compound & case & method & remark & ΔG_PC relative to isolated reactants (T = 25 °C) [kJ mol⁻¹] \\
\hline
Ti–O bond cleavage by F⁻ in the titanium silicate cluster model Ti(OH)3-OSi(OH)3 in aqueous solution & pathway with the entering group first bound to the metal, at 1 M etchant with 3 more explicit waters & PBE0-D3(BJ)/SMD//B3LYP-D4 & this method missed its lab check; includes the metal's uptake of water; the metal may hold too few waters; forms with a further bridge, which can be much lower, were left out & -6.9 \\
reaction of the silicon oxynitride model cluster Si(OSiH3)2(NH2)-NHSiH3 with aqueous OH⁻ to break the Si–N bond & associative pathway, 3 additional explicit waters, etchant concentration 1 mol/L & r²SCAN-D4/SMD//B3LYP-D4 & this method missed its lab check & -23.9 \\
wet-chemical scission of the organosilicate low-k model compound SiF3–CH3 at its Si–C bond by F⁻ plus NH4⁺ in aqueous medium & reactants plus 3 explicit H2O, preformed etchant complex conc. 1 M, associative mechanism & LC-ωPBE-D3(BJ)/SMD//B3LYP-D4 & this method missed its lab check & -96.9 \\
F⁻-promoted aqueous Si-Si hydrolysis in SiH(SiH3)2-SiH3 (Si cluster model) & associative pathway, 3 additional explicit waters, etchant concentration 1 mol/L & DLPNO-CCSD(T)/CBS//B3LYP-D4 plus ωB97M-V/SMD solvation & this method missed its lab check & -19.3 \\